Calculated properties

Crystal, Method, Remark, Refractive index at 1550 nm
"glassy Se-Ga (22 at.% Ga, balance Se)", r2SCAN with HSE06's shift, a learned potential made the glass, 2.660